Simulation summary

hybrid DFT (HSE06) gives a two-dimensional crystal of LiO4Br an ionisation energy of 9.62 eV.
HSE06@PBE predicts that a two-dimensional crystal of Ga5AlSe6 (ε_biax = -0.75% in plane) (remark: doubtful) has an ionisation energy of 6.27 eV.
HSEsol predicts that a two-dimensional crystal of Bi2Te3 (dibismuth tritelluride) has an ionisation energy of 5.91 eV.
DFT-PBEsol gives a two-dimensional crystal of BiSbTe3 (ε_biax = +1% in plane) an ionisation energy of 5.17 eV.
revPBE gives a two-dimensional crystal of Sb2SeTe2 (remark: doubtful) an ionisation energy of 4.95 eV.
hybrid DFT (HSE06) gives a sheet of Bi2ScSbSe2Te4 (remark: doubtful) an ionisation energy of 5.79 eV.
DFT-PBEsol gives a sheet of GeSnS2Se2 an ionisation energy of 5.78 eV.
HSE03 gives a sheet of Sc2SSeTe (remark: doubtful) an ionisation energy of 5.87 eV.
DFT (r2SCAN) predicts that a two-dimensional crystal of BiSbS3 (remark: doubtful) has an ionisation energy of 6.34 eV.
DFT-PBEsol gives a two-dimensional crystal of GaSe (gallium monoselenide) an ionisation energy of 5.77 eV.
DFT-PBE gives a sheet of GeCrTe3 an ionisation energy of 4.84 eV.
hybrid DFT (HSE06) gives a two-dimensional crystal of GeBiSbS4 (remark: doubtful) an ionisation energy of 6.52 eV.
DFT-PBE gives a two-dimensional crystal of Bi2SbAsSe3Te3 (ε_biax = +1% in plane) (remark: doubtful) an ionisation energy of 5.50 eV.
DFT-PBEsol predicts that a two-dimensional crystal of GeSb2S4 (remark: doubtful) has an ionisation energy of 6.23 eV.
DFT-PBEsol gives a two-dimensional crystal of SnO (tin(II) oxide) (ε_biax = +2% in plane) an ionisation energy of 5.42 eV.
HSE06@PBE gives a two-dimensional crystal of Sn3GeO4 an ionisation energy of 6.07 eV.
RPBE gives a two-dimensional crystal of Ge2SSe3 an ionisation energy of 5.56 eV.
rev-vdW-DF2 predicts that a two-dimensional crystal of BiSbSe3 (remark: doubtful) has an ionisation energy of 5.99 eV.
DFT-PBEsol gives a two-dimensional crystal of ZrBr2 (zirconium(II) bromide) an ionisation energy of 4.29 eV.
hybrid DFT (HSE06) gives a two-dimensional crystal of CuF2 (copper difluoride) (cell parameters taken from AgF2) (remark: doubtful: this k-mesh is coarse for a metal) an ionisation energy of 9.32 eV.
DFT-PBEsol gives a two-dimensional crystal of PtSnS4 an ionisation energy of 6.04 eV.
rVV10 predicts that a two-dimensional crystal of ZrSe2 (zirconium(IV) selenide) has an ionisation energy of 5.74 eV.
HSE06@PBE gives a sheet of GeSb2Se2Te2 (remark: doubtful) an ionisation energy of 6.16 eV.
DFT (r2SCAN) gives a two-dimensional crystal of Pt2TiS2Se4 (uniaxial strain of -2% parallel to the shortest primitive vector) (remark: doubtful) an ionisation energy of 5.65 eV.
HSE06+D3(BJ) predicts that a two-dimensional crystal of Sn3GeSSe7 (remark: doubtful) has an ionisation energy of 6.43 eV.
DFT-PBE predicts that a two-dimensional crystal of PtSnS2Se2 (ε_biax = -1.2% in plane) (remark: doubtful) has an ionisation energy of 5.83 eV.
DFT (r2SCAN) predicts that a two-dimensional crystal of MoS3 (molybdenum(VI) sulfide) (remark: doubtful: the cells may differ in a second way, such as a distortion that only some of them made, so their differences needn't come from the stated change) has an ionisation energy of 6.82 eV.
optB88-vdW predicts that a two-dimensional crystal of MoWS4 has an ionisation energy of 6.11 eV.
DFT-PBE predicts that a two-dimensional crystal of WO2 (tungsten(IV) oxide) has an ionisation energy of 6.35 eV.
PBE0@PBE predicts that a sheet of MgPb2O3 has an ionisation energy of 5.79 eV.
DFT-PBE predicts that a two-dimensional crystal of GeSb2Te4 (GST-124) (ε_biax = -1% in plane) (remark: doubtful) has an ionisation energy of 4.48 eV.
MS2 gives a two-dimensional crystal of Mo4Se7S (ε_biax = +2% in plane) (remark: doubtful) an ionisation energy of 5.55 eV.